First-principles data

When the gas-phase dissociative electron attachment e⁻ + Pd(NH2)(acac) → Pd(acac)⁻ + NH2 (acac: acetylacetonato) is calculated with B2GP-PLYP-D3(BJ)//ωB97X-D3(BJ) (remark: not checked against measurements), the thermochemical threshold energy at 0 K is 1.27 eV.

We ran B2GP-PLYP-D3(BJ)//ωB97X-D3(BJ) on the gas-phase dissociative electron attachment e⁻ + BMe3(PMe3) → BMe2(PMe3)⁻ + CH3 (remark: not checked against measurements) and found that its thermochemical threshold energy at 0 K is 3.86 eV.

When Zr(i-C3H7)Cl3(g) + e⁻ → ZrCl3⁻(g) + i-C3H7(g) is calculated with CCSD(T)//ωB97X-D3(BJ) (remark: not checked against measurements; a ground state's spin is unsure), the thermochemical threshold energy at 0 K is 1.30 eV.

We ran ωB97M-V//ωB97X-D3(BJ) on the gas-phase dissociative ionization e⁻ + Hf(NMe2)3(SMe) → Hf(NMe2)3 + SMe⁺ (rearranged) + 2 e⁻ (remark: not checked against measurements) and found that its thermochemical threshold energy at 0 K is 12.00 eV.

We ran r2SCAN-D4//ωB97X-D3(BJ) on the gas-phase dissociative ionization e⁻ + V(NtBu)F3 → VF3 + NtBu⁺ (rearranged) + 2 e⁻ (remark: not checked against measurements; the double hybrid and the other functionals disagree) and found that its thermochemical threshold energy at 0 K is 10.10 eV.

We ran ωB97M-V//ωB97X-D3(BJ) on the gas-phase ion-pair formation e⁻ + TiCl2(NMe2)2 → TiCl2(NMe2)⁻ + NMe2⁺ (rearranged) + e⁻ (remark: not checked against measurements) and found that its thermochemical threshold energy at 0 K is 7.48 eV.

We ran ωB97M-V//ωB97X-D3(BJ) on the gas-phase dissociative ionization e⁻ + BBr3(NHMe2) → BBr2(NHMe2) + Br⁺ + 2 e⁻ (remark: not checked against measurements) and found that its thermochemical threshold energy at 0 K is 15.88 eV.

We ran CCSD(T)//ωB97X-D3(BJ) on the gas-phase dissociative electron attachment e⁻ + SiPhCl2 → SiPhCl⁻ + Cl (remark: not checked against measurements) and found that its thermochemical threshold energy at 0 K is 1.99 eV.

When the reaction Cr(CO)5(N2)(g) + e⁻ → Cr(CO)5(g) + N2⁺(g) + 2e⁻ is calculated with PBE0-D3(BJ)//ωB97X-D3(BJ), the thermochemical threshold energy at 0 K is 16.67 eV.

We ran CCSD(T)//ωB97X-D3(BJ) on the gas-phase dissociative electron attachment e⁻ + PMe2(OiPr) → PMe(OiPr) + CH3⁻ (remark: not checked against measurements) and found that its thermochemical threshold energy at 0 K is 2.96 eV.

We ran ωB97M-V//ωB97X-D3(BJ) on the gas-phase ion-pair formation e⁻ + Hf(allyl)(NMe2)3 → Hf(allyl)(NMe2)2⁺ + NMe2⁻ + e⁻ (remark: not checked against measurements) and found that its thermochemical threshold energy at 0 K is 8.47 eV.

We ran B2GP-PLYP-D3(BJ)//ωB97X-D3(BJ) on the gas-phase dissociative electron attachment e⁻ + Te(tBu)Cl → TeCl⁻ + tBu (remark: not checked against measurements) and found that its thermochemical threshold energy at 0 K is -0.17 eV.

We ran CCSD(T)//ωB97X-D3(BJ) on the gas-phase dissociative ionization e⁻ + GaBr3(NCMe) → GaBr3⁺ + MeCN + 2 e⁻ (NCMe: acetonitrile) (remark: not checked against measurements) and found that its thermochemical threshold energy at 0 K is 11.31 eV.

When the gas-phase ion-pair formation e⁻ + IrCp(vtms) → IrCp⁻ + SiMe3(vinyl)⁺ + e⁻ (vtms: vinyltrimethylsilane) is calculated with B2GP-PLYP-D3(BJ)//ωB97X-D3(BJ) (remark: not checked against measurements), the thermochemical threshold energy at 0 K is 11.76 eV.

When the gas-phase dissociative electron attachment e⁻ + Ti(MeCp)H3 → Ti(MeCp)H2⁻ + H is calculated with CCSD(T)//ωB97X-D3(BJ) (remark: not checked against measurements; some of this molecule's thresholds have a large triples correction), the thermochemical threshold energy at 0 K is 1.71 eV.

When the gas-phase ion-pair formation e⁻ + SbH2(OSiMe3) → SbH2⁻ + OSiMe3⁺ (rearranged) + e⁻ is calculated with CCSD(T)//ωB97X-D3(BJ) (remark: not checked against measurements), the thermochemical threshold energy at 0 K is 8.19 eV.

When the gas-phase dissociative ionization e⁻ + Co(CO)(NO)(thf) → Co(CO)(thf) + NO⁺ + 2 e⁻ (thf: tetrahydrofuran) is calculated with PBE0-D3(BJ)//ωB97X-D3(BJ) (remark: not checked against measurements), the thermochemical threshold energy at 0 K is 11.48 eV.

We ran PBE0-D3(BJ)//ωB97X-D3(BJ) on the gas-phase dissociative ionization e⁻ + MnEt(CO)5 → Mn(CO)5⁺ + C2H5 + 2 e⁻ (remark: not checked against measurements) and found that its thermochemical threshold energy at 0 K is 9.18 eV.

We ran CCSD(T)//ωB97X-D3(BJ) on dissociative electron attachment to gas-phase WOF4(AsH3) yielding F⁻ and WOF3(AsH3) (remark: not checked against measurements; some of this molecule's thresholds have a large triples correction) and found that its thermochemical threshold energy at 0 K is 1.78 eV.

When the gas-phase dissociative ionization e⁻ + Hf(NMe2)3(OSiH3) → Hf(NMe2)2(OSiH3)⁺ + NMe2 + 2 e⁻ is calculated with ωB97M-V//ωB97X-D3(BJ) (remark: not checked against measurements), the thermochemical threshold energy at 0 K is 9.78 eV.

When the gas-phase dissociative ionization e⁻ + AlH2(NiPr2) → AlH(NiPr2)⁺ + H + 2 e⁻ is calculated with CCSD(T)//ωB97X-D3(BJ) (remark: not checked against measurements), the thermochemical threshold energy at 0 K is 9.53 eV.

We ran B2GP-PLYP-D3(BJ)//ωB97X-D3(BJ) on the gas-phase dissociative ionization e⁻ + TiCl3(NMe2) → TiCl3 + NMe2⁺ (rearranged) + 2 e⁻ (remark: not checked against measurements) and found that its thermochemical threshold energy at 0 K is 9.12 eV.

We ran ωB97M-V//ωB97X-D3(BJ) on the reaction Cr(CO)5(PF3)(g) + e⁻ → Cr(CO)5(g) + PF3⁺(g) + 2e⁻ (remark: not checked against measurements) and found that its thermochemical threshold energy at 0 K is 13.05 eV.

When the gas-phase dissociative ionization e⁻ + Co(CF3)(CO)4 → Co(CF3)(CO)3⁺ + CO + 2 e⁻ is calculated with PBE0-D3(BJ)//ωB97X-D3(BJ) (remark: not checked against measurements; the double hybrid and the other functionals disagree), the thermochemical threshold energy at 0 K is 9.20 eV.